At the r²SCAN level, monoclinic Ni₅Sc₃La₂ (P2₁/m, no. 11) (non-spin-polarized) shows a density of 6.37 g/cm³, a cohesive energy of 4.70 eV/atom and a states at Fermi level of 0.687 per eV per atom.
At the r²SCAN level, ScW2N5 (P21/c) shows a density of 7.78 g/cm³, an energy above competing phases of 49 meV/atom and a cohesive energy of 6.34 eV/atom.
At the r²SCAN+U level, tetragonal MnSrSi₂O₆ (I4/m, no. 87) shows a density of 3.52 g/cm³.
According to r²SCAN+rVV10, monoclinic WBi₂O₇ (P2, no. 3) has a density of 8.22 g/cm³, an energy above competing phases of 55 meV/atom and a cohesive energy of 5.01 eV/atom.